| compound | case | functional | remark | result |
|---|---|---|---|---|
| slab of Si(110) whose top-layer atoms are each capped with one H | etch step (*Si)(*SiH)SiCl2 → the surface without it + SiCl2(g) (SiCl2 leaving; once the site has reacted with 1 HCl), supercell cross-section 1.25 nm² | RPBE//r2SCAN+rVV10 | not checked against measurements | reaction energy (to the adsorbed products, before desorption) 0.20 eV |
| the reaction CHNH2* → CNH2* + H* on Si-terminated TiSi(210) (axes b < c < a) | - | rev-vdW-DF2 | not checked against measurements | reaction energy for separately adsorbed reactants and products 0.39 eV |